Calculated properties

C on N's site next to interstitial H in wurtzite AlN (P63mc) (charge -1, spin 1/2, about Cs symmetry, nucleus: Al with 3 N at 1.90 to 1.92 Å and 1 C at 1.92 Å, 3.64 Å from the atom with the most spin) was studied in DD-PBE0 on HSE06 geometries (remark: this charge is never the stable one), where its ²⁷Al quadrupolar coupling constant equals -5.37 MHz and its net spin within the atom's Voronoi cell equals 0.066 electrons.
The vacancy-C pair (V(O)–C(O)) in α-Al2O3 (R-3c, no. 167) (charge -1, spin 1/2, about C1 symmetry, nucleus: Al with 4 O at 1.82 to 2.04 Å and 1 C at 1.88 Å, 3.63 Å from the atom with the most spin) was studied in PBEsol on HSE06 geometries, where its ²⁷Al quadrupolar coupling constant equals -16.9 MHz and its net spin within the atom's Voronoi cell equals 0.035 electrons.